First-principles data

We ran DFT-r2SCAN on Sb6CrP2O16 (space group C2, No. 5) and found that its magnetic moment per atom is 0.08 μ_B/atom. We ran DFT-PBEsol on FeIr2 (space group C2/m) (spins up-up-down) and found that its magnetic moment per atom is 0.21 μ_B/atom. When Ni8N (space group Fm-3m) (+0.5% uniaxial strain along [001]) is calculated with DFT-HSE06, the magnetic moment per atom is 0.58 μ_B/atom. We ran DFT-PBEsol on La2YMn4Sn4 (space group Immm) (remark: not the ground state) and found that its magnetic moment per atom is 1.26 μ_B/atom. When WTi2S6 (space group P-31m) is calculated with DFT-r2SCAN, the magnetic moment per atom is 0.22 μ_B/atom. We ran DFT (LDA) on CrFeNi6 (space group P4/mmm) and found that its magnetic moment per atom is 0.80 μ_B/atom. When C16H24Cl4CuN2 (space group C2, No. 5) is calculated with DFT (LDA), the magnetic moment per atom is 0.02 μ_B/atom. When CuGeO3 (space group R3c) is calculated with DFT-PBEsol, the magnetic moment per atom is 0.20 μ_B/atom. When Cs2IrF6 (cesium hexafluoroiridate(IV)) (space group Fm-3m, No. 225) is calculated with LAK, the magnetic moment per atom is 0.11 μ_B/atom. We ran DFT-r2SCAN on Ba3NbFe2S9 (space group P-3m1) (at 2 GPa) and found that its magnetic moment per atom is 0.56 μ_B/atom. When Fe2Pd (space group P-3m1) is calculated with HSE12, the magnetic moment per atom is 2.30 μ_B/atom. We ran DFT-PBEsol on CrPd2Rh (space group P4/mmm) (on the lattice of CrNi2Rh) and found that its magnetic moment per atom is 0.44 μ_B/atom.